## BaPt2Si2 [C2/c], (001) surface, ending in Si over Pt
DFT-r2SCAN results
WF: 3.8 eV

## La2MgPt2Zn3 [Cm], (100) surface, ending in La over 2 Zn
DFT-r2SCAN results
WF: 2.5 eV

## LaRhC<sub>2</sub> [P4<sub>1</sub>], (001) facet, top layer Rh, then C
DFT-r2SCAN results
WF: 4.3 eV

## UFeGa<sub>5</sub> [P4/mmm], (112) facet, top layer 2 Ga, then UFeGa
DFT-r2SCAN results
WF: 4.0 eV